[rev-vdW-DF2//r2SCAN+rVV10] clean (110) surface of tungsten, tetrakis(dimethylamido)hafnium adsorbed on a full inhibitor layer of dichlorodimethylsilane (bound by SiMe2Cl2 → SiC2H6* + 2 Cl*; 2.0 per nm²), 1.48 nm² periodic slab model (remark: not checked against measurements; the inhibitors move aside, over an unknown barrier): molecular adsorption energy, E(surface + molecule) − E(surface) − E(molecule) = -0.64 eV
[ωB97M-V//r2SCAN+rVV10] a-HfO2 slab with 6.7 surface OH per nm², trichloro(cyclopentadienyl)hafnium adsorbed on a full inhibitor layer of acetic acid (bound by AcOH + OH* → C2H3O2* + H2O; 6.7 per nm²), 1.19 nm² periodic slab model (remark: not checked against measurements; one patch of a glass that a learned potential made): molecular adsorption energy, E(surface + molecule) − E(surface) − E(molecule) = -1.26 eV
[r2SCAN+rVV10] pristine (100) surface of TiN, MoCl5 adsorbed on a full inhibitor layer of phenylphosphonic acid (bound by PhPO3H2 → PC6H6O3* + ½ H2; 4.5 per nm²), less one molecule per cell,, 1.78 nm² periodic slab model (remark: not checked against measurements; the adsorbed precursor is ionized, so this holds only at about one per cell): molecular adsorption energy, E(surface + molecule) − E(surface) − E(molecule) = -2.16 eV
[optB88-vdW//r2SCAN+rVV10] SiO2 (amorphous, 4.1 surface F per nm²), tetrakis(ethylmethylamido)hafnium adsorbed, 1.45 nm² periodic slab model (remark: not checked against measurements; one patch of a glass that a learned potential made; the slab has a lower form): molecular adsorption energy, E(surface + molecule) − E(surface) − E(molecule) = -1.54 eV